Calculated properties

LAK on r2SCAN geometries gives an O atom (neighbours Zn at 1.89 Å (which has 3 O), In at 2.10 Å (4 O), In at 2.13 Å (5 O); 2.67 Å from the defect) at an O vacancy holding two H (charge +1; as H2; the missing O was bonded to 2 In, 1 Ga and 1 Zn; nearest metals Zn at 2.2 Å, Ga at 2.3 Å, In at 2.6 Å, In at 2.6 Å and Ga at 3.2 Å) in a-InGaZnO₄ at a low density of 4.75 g/cm³ (remark: not checked against measurements; a learned potential made the glass; this form is never the stable one in HSE06) an isotropic hyperfine interaction constant of the ¹⁷O nucleus of -60.5 MHz, a ¹⁷O hyperfine tensor eigenvalue closest to zero of -50.0 MHz, an oxygen-17 principal hyperfine parameter A of intermediate magnitude of -50.4 MHz and a largest-magnitude principal value of the ¹⁷O hyperfine tensor of -81.1 MHz.